| Crystal | Space group | Method | Remark | Result |
|---|---|---|---|---|
| Sr₃Ni₄Cu₂P₆ | #71 | r2SCAN | - | shear modulus 48 GPa; modulus of elasticity in tension 122 GPa |
| Ag₃AsSe₃ | #161 | r2SCAN+rVV10 | with most of the surface rearranged | elongation of the Wulff polyhedron 1 |
| MgHg₄Te₅ | #82 | the study of doping limits (r2SCAN, against HSE06's band edges) | - | p-type dopability limit above the valence band edge -0.07 eV; depth of the n-type pinning level below the bottom of the conduction band -0.45 eV |
| Cu₂InAlTe₂Se₂ | #5 | HSE06 with spin-orbit coupling where it matters, averaged at 300 K, over all directions | - | avg. m_h* at the HSE06 level 0.44 m_0 |